Calculated properties

[transition-state theory on optB88-vdW//r2SCAN+rVV10] amorphous SiO2 with 4.1 OH per nm², reaction O-H* + Hf(NMe2)4 → O-Hf(NMe2)3* + HNMe2 (Hf(NMe2)4 = tetrakis(dimethylamido)hafnium) at a full inhibitor layer of butylphosphonic acid (bound by BuPO3H2 + OH* → PC4H10O3* + H2O; 3.4 per nm²), 1.45 nm² cell, gas at 10 Pa (remark: not checked against measurements; from a constrained structure, not a true saddle; one patch of a glass that a learned potential made; the final products' energy is unknown; the slab has a lower form; with estimated vibrations): base-10 logarithm of the per-site net rate in s⁻¹ at 150 °C, assuming no competing reactions = -50.2, base-10 logarithm of the per-site net rate in s⁻¹ at 250 °C, assuming no competing reactions = -41.7, base-10 logarithm of the per-site net rate in s⁻¹ at 350 °C, assuming no competing reactions = -35.8
[transition-state theory on HSE06-D3(BJ)//r2SCAN+rVV10] a-Al₂O₃ with an OH site density of 7.2 sites/nm², reaction O-H* + MoO2Br2 → O-MoO2Br* + HBr at a full inhibitor layer of (dimethylamino)trimethylsilane (bound by SiMe3(NMe2) + H* → SiC3H9* + C2H7N; 2.7 per nm²), less one molecule per cell,, supercell area 1.11 nm², p_gas = 10 Pa (remark: not checked against measurements; one patch of a glass that a learned potential made; the slab has a lower form; with estimated vibrations): base-10 logarithm of the per-site net rate in s⁻¹ at 250 °C, assuming no competing reactions = 4.1, base-10 logarithm of the per-site net rate in s⁻¹ at 400 °C, assuming no competing reactions = 4.1, base-10 logarithm of the per-site net rate in s⁻¹ at 550 °C, assuming no competing reactions = 4.0
[transition-state theory on r2SCAN+rVV10] clean Ru(0001) surface, reaction HfCpCl3 → Hf(C5H5)Cl2* + Cl* (HfCpCl3 = trichloro(cyclopentadienyl)hafnium) at a full inhibitor layer of acetylacetone (enol) (bound by Hacac → C5H7O2* + ½ H2; 2.5 per nm²), supercell area 1.57 nm², p_gas = 10 Pa (remark: not checked against measurements; from a constrained structure, not a true saddle; the inhibitors move aside, over an unknown barrier; the product can fall back, so it assumes a further step that takes 1 s; the top may be a constrained point on the way into the layer; with estimated vibrations): base-10 logarithm of the per-site net rate in s⁻¹ at 150 °C, assuming no competing reactions = -12.0, base-10 logarithm of the per-site net rate in s⁻¹ at 250 °C, assuming no competing reactions = -12.5, base-10 logarithm of the per-site net rate in s⁻¹ at 350 °C, assuming no competing reactions = -12.8
[transition-state theory on r2SCAN+rVV10] clean W(110) surface, reaction MoCl5 → MoCl5* (between the inhibitors) at a full inhibitor layer of ethanol (bound by EtOH → C2H5O* + ½ H2; 6.7 per nm²), supercell area 1.48 nm², p_gas = 10 Pa (remark: not checked against measurements; each molecule is taken to wait as the bound ion; from a constrained structure, not a true saddle; the adsorbed precursor is ionized, so this holds only at about one per cell; the inhibitors move aside, over an unknown barrier; the product can fall back, so it assumes a further step that takes 1 s; the top may be a constrained point on the way into the layer; with estimated vibrations): base-10 logarithm of the per-site net rate in s⁻¹ at 250 °C, assuming no competing reactions = -5.3, base-10 logarithm of the per-site net rate in s⁻¹ at 400 °C, assuming no competing reactions = -3.2, base-10 logarithm of the per-site net rate in s⁻¹ at 550 °C, assuming no competing reactions = -3.6
[transition-state theory on rev-vdW-DF2//r2SCAN+rVV10] bare Cu(111), reaction CH3S* + H2 → MeSH + H* at a full inhibitor layer of methanethiol (bound by MeSH → CH3S* + ½ H2; 6.1 per nm²), 1.48 nm² cell, gas at 10 Pa (remark: r2SCAN+rVV10 missed its lab check on layers' densities and losses; a higher saddle may lie on the way): base-10 logarithm of the per-site net rate in s⁻¹ at 150 °C, assuming no competing reactions = -8.4, base-10 logarithm of the per-site net rate in s⁻¹ at 250 °C, assuming no competing reactions = -6.3, base-10 logarithm of the per-site net rate in s⁻¹ at 350 °C, assuming no competing reactions = -4.8, base-10 logarithm of the per-site net rate in s⁻¹ at 450 °C, assuming no competing reactions = -3.8
[transition-state theory on rev-vdW-DF2//r2SCAN+rVV10] bare TiN(100), reaction [C5H7O2]* + Hf(NMe2)4 → NMe2* + [C5H7O2]Hf(NMe2)3* (Hf(NMe2)4 = tetrakis(dimethylamido)hafnium) at a full inhibitor layer of acetylacetone (enol) (bound by Hacac → C5H7O2* + ½ H2; 3.4 per nm²), 1.78 nm² cell, gas at 10 Pa (remark: not checked against measurements; from a constrained structure, not a true saddle; its electronic state is in doubt; the final products' energy is unknown; with estimated vibrations): base-10 logarithm of the per-site net rate in s⁻¹ at 150 °C, assuming no competing reactions = -46.3, base-10 logarithm of the per-site net rate in s⁻¹ at 250 °C, assuming no competing reactions = -38.9, base-10 logarithm of the per-site net rate in s⁻¹ at 350 °C, assuming no competing reactions = -33.8
[transition-state theory on r2SCAN+rVV10] amorphous Si3N4 with 4.3 NH2 and 4.3 NH per nm², reaction N-H* + MoCl5 → N-MoCl4* + HCl at a full inhibitor layer of benzenethiol (bound by PhSH + NH2* → C6H5S* + NH3; 3.4 per nm²), less one molecule per cell,, 1.16 nm² cell, gas at 10 Pa (remark: not checked against measurements; from a constrained structure, not a true saddle; its edge-sharing tetrahedra may be unusually reactive; one patch of a glass that a learned potential made; the slab has a lower form; with estimated vibrations): base-10 logarithm of the per-site net rate in s⁻¹ at 250 °C, assuming no competing reactions = 4.1, base-10 logarithm of the per-site net rate in s⁻¹ at 400 °C, assuming no competing reactions = 3.5, base-10 logarithm of the per-site net rate in s⁻¹ at 550 °C, assuming no competing reactions = 2.6
[transition-state theory on optB88-vdW//r2SCAN+rVV10] Cu₂O(100) with 5.6 bridging OH per 100 Å² (model for the native oxide on copper), reaction O-H* + Hf(NMe2)4 → O-Hf(NMe2)3* + HNMe2 (Hf(NMe2)4 = tetrakis(dimethylamido)hafnium) at a full inhibitor layer of aniline (bound by aniline + OH* → C6H6N* + H2O; 4.2 per nm²), less one molecule per cell,, supercell area 1.43 nm², p_gas = 10 Pa (remark: not checked against measurements; with estimated vibrations): base-10 logarithm of the per-site net rate in s⁻¹ at 150 °C, assuming no competing reactions = -11.9, base-10 logarithm of the per-site net rate in s⁻¹ at 250 °C, assuming no competing reactions = -10.9, base-10 logarithm of the per-site net rate in s⁻¹ at 350 °C, assuming no competing reactions = -10.2
[transition-state theory on HSE06-D3(BJ)//r2SCAN+rVV10] a-HfO₂ with an OH site density of 6.7 sites/nm², reaction O-H* + Ru(tmm)(CO)3 → O-Ru(CO)3(tmm·H)* (Ru(tmm)(CO)3 = tricarbonyl(trimethylenemethane)ruthenium) at a full inhibitor layer of aniline (bound by aniline + OH* → C6H6N* + H2O; 4.2 per nm²), less one molecule per cell,, supercell area 1.19 nm², p_gas = 10 Pa (remark: not checked against measurements; one patch of a glass that a learned potential made; the product can fall back, so it assumes a further step that takes 1 s; with estimated vibrations): base-10 logarithm of the per-site net rate in s⁻¹ at 150 °C, assuming no competing reactions = -33.4, base-10 logarithm of the per-site net rate in s⁻¹ at 250 °C, assuming no competing reactions = -28.1, base-10 logarithm of the per-site net rate in s⁻¹ at 350 °C, assuming no competing reactions = -25.8
[transition-state theory on rev-vdW-DF2//r2SCAN+rVV10] amorphous MoO3 with 4.1 OH per nm² (a model of molybdenum's native oxide), reaction [C6H6N]* + HfCl4 → Cl* + [C6H6N]HfCl3 at a full inhibitor layer of aniline (bound by aniline + OH* → C6H6N* + H2O; 2.7 per nm²), less one molecule per cell,, 1.46 nm² cell, gas at 10 Pa (remark: not checked against measurements; a structure isn't fully relaxed; no saddle was found; one patch of a glass that a learned potential made; the products lie above the transition state; with estimated vibrations): base-10 logarithm of the per-site net rate in s⁻¹ at 150 °C, assuming no competing reactions = -6.2, base-10 logarithm of the per-site net rate in s⁻¹ at 250 °C, assuming no competing reactions = -3.7, base-10 logarithm of the per-site net rate in s⁻¹ at 350 °C, assuming no competing reactions = -2.3
[transition-state theory on rev-vdW-DF2//r2SCAN+rVV10] amorphous Ta2O5 with 4.7 OH per nm², carrying the product of O-H* + Ru(EtCp)2 → O-Ru(EtCp)* + EtCpH, reaction Ru(EtCp)* + H2 → RuH* + EtCpH, 1.27 nm² cell, gas at 10 Pa (remark: not checked against measurements; a lower path may exist; a structure isn't fully relaxed; one patch of a glass that a learned potential made; other bonds change too; the adsorbed molecule has a nearly broken bond; the product can fall back, so it assumes a further step that takes 1 s; the saddle covers only part of the step; the slab has a lower form; with estimated vibrations): base-10 logarithm of the per-site net rate in s⁻¹ at 150 °C, assuming no competing reactions = -15.6, base-10 logarithm of the per-site net rate in s⁻¹ at 250 °C, assuming no competing reactions = -14.9, base-10 logarithm of the per-site net rate in s⁻¹ at 350 °C, assuming no competing reactions = -14.4, base-10 logarithm of the per-site net rate in s⁻¹ at 450 °C, assuming no competing reactions = -14.0
[transition-state theory on r2SCAN+rVV10] hydroxylated monoclinic ZrO2(-111), with 4.5 bridging OH per nm², reaction O-H* + MoCl5 → O-MoCl4* + HCl at a full inhibitor layer of aniline (bound by aniline + OH* → C6H6N* + H2O; 2.3 per nm²), 1.33 nm² cell, gas at 10 Pa (remark: not checked against measurements; from a constrained structure, not a true saddle; the separated products may be too high; with estimated vibrations): base-10 logarithm of the per-site net rate in s⁻¹ at 250 °C, assuming no competing reactions = -0.2, base-10 logarithm of the per-site net rate in s⁻¹ at 400 °C, assuming no competing reactions = 2.7, base-10 logarithm of the per-site net rate in s⁻¹ at 550 °C, assuming no competing reactions = 3.7
[transition-state theory on optB88-vdW//r2SCAN+rVV10] bare Mo(110), reaction [C4H7O]* + Mo(PhEt)2 → [C4H7O]Mo(PhEt)* + PhEt (Mo(PhEt)2 = bis(ethylbenzene)molybdenum) at a full inhibitor layer of butanal (bound by butanal → C4H7O* + ½ H2; 5.9 per nm²), less one molecule per cell,, 1.54 nm² cell, gas at 10 Pa (remark: not checked against measurements; from a constrained structure, not a true saddle; the true top may be higher; with estimated vibrations): base-10 logarithm of the per-site net rate in s⁻¹ at 150 °C, assuming no competing reactions = -26.2, base-10 logarithm of the per-site net rate in s⁻¹ at 250 °C, assuming no competing reactions = -21.6, base-10 logarithm of the per-site net rate in s⁻¹ at 350 °C, assuming no competing reactions = -18.5